Calculated properties

perovskite superlattice with CaTiO3 and CaHfO3 layered parallel to the (001) plane, 1/1 cation-layer stacking, stress-free; LDA (remark: not checked against measurements); energy relative to 0.5 perovskite CaTiO3 + 0.5 perovskite CaHfO3: 67.8 meV per formula unit